DFT results

| crystal | space group | case | method | remark | result | lab value |
|---|---|---|---|---|---|---|
| Si5CGe4 | R3m | (11-20) face, 7.5 Å slab | DFT-LDA | - | work function φ 5.01 eV | - |
| PdAu | R-3m | Pt_{Pd} defect, +1% equibiaxial strain in (0001) ∥ cubic {111}, replacing 1 in every 16 | GGA-PBEsol | - | energy of substitution 0.18 eV | - |
| WMoSe4 | P-6m2 | Se_{W}^{×} defect, calculated in a cell of 24 atoms | rev-vdW-DF2 | - | total magnetization of the cell 0.001 Bohr magnetons; maximum spin magnetic moment on a single atom 0.000 Bohr magnetons | - |
| Ti2NbRu4Al | R-3m | - | GGA-PBE | - | unit cell dimension a 4.362 Å; c 21.44 Å | - |
| Hf2Zr3S10 | - | sheet | DFT-LDA | - | EA 5.49 eV | - |
| BST 50/50 | Fm-3m | - | GGA-PBE | - | ⟨ε∞⟩ 6.561; long-wavelength index of refraction (isotropic average) 2.562; refractive index difference ne − no 0.000 | Ba0.5Sr0.5TiO3 (alloy, Pm-3m): electronic permittivity 5.43 (298 K, square of refractive index, film deposited at 25% OMR, refractive index squared), refractive index 2.37 (film, at 600 nm, 298 K) |
| aluminium arsenide | - | (110) face, 18.1 Å slab | WC | - | EA 4.38 eV | AlAs (zincblende, F-43m): electron affinity 3.5 eV (298 K) |
| CuAl2-type chromium diantimonide | - | (101) face, 8.6 Å slab | GGA-PBE | - | work function φ 4.34 eV | - |
| GaAl3AsSb3 | R3m | (11-20) face, 4.3 Å slab | DFT-LDA | doubtful: it includes the strain energy of another functional's geometry | surface formation energy 0.61 J/m2 | - |
| chromous fluoride | P21/c | (010) face, 9.3 Å slab | HSE06 hybrid DFT | - | calculated band gap Eg 1.58 eV | - |
| IrWO5 | Amm2 | Ta_{W} defect, 1 in every 4 substituted | optB86b-vdW | - | average DOS within approximately ±0.4 eV of the Fermi level 0.268 states/eV per atom | - |
| AlGaP2 | P-4m2 | - | r2SCAN meta-GGA | - | cell volume per atom 20.6 Å3/atom | - |